First-principles data

Calculations on HfZrMo2N4 in P-6m2, no. 187 (1/1 superlattice) with WC yield a N(E) within ~0.4 eV of EF of 0.292 states/eV per atom. Calculations on NaLiTe2 in P3m1 with PBE+D3(BJ) yield a N(E) within ~0.4 eV of EF of 0.108 states/eV per atom.